According to r2SCAN meta-GGA, Rh3Zn in P4/mmm, #123 has a computed band-gap energy of 0.00 eV. At the r2SCAN meta-GGA level, Zn2GeSiN4 in I-42m, #121 (uniaxial [001] strain of -3%) shows a strain energy Es of 6.304 meV/atom and an axial stress under uniaxial loading (tensile positive) of -5.983 GPa. According to HSE06 hybrid DFT, chalcopyrite CuAlS2 in I-42d (+3% uniaxial strain along [001], other dimensions held) has a computed minimum direct band gap of 3.021 eV. Measurements on unstrained CuAlS2 (chalcopyrite, I-42d) find a band gap of 3.49 eV (300 K, direct, electroreflectance). At the vdW-DF-cx level, ScInGa2N4 in C2/m (on the lattice of ScInAl2N4) shows a computed minimum direct band gap of 2.034 eV. According to Stillinger-Weber (force field), HgZn2SeTe2 in Imm2, #44 has a mean atomic volume of 28.1 Å^3/atom. At the DFT (PBEsol) level, ordered Mg0.5Zn0.5Lu in Fm-3m, #225 shows a computed band-gap energy of 0.00 eV. According to r²SCAN-L, kesterite BeCu2SnSe4 has an electron band mass of 0.08 m0. At the DFT (PBEsol) level, CsY2TlSe4 in P-6m2, #187 (uniaxial [0001] strain of -1%) (remark: without LO-TO splitting) shows a highest optical phonon frequency at Γ of 223 cm^-1.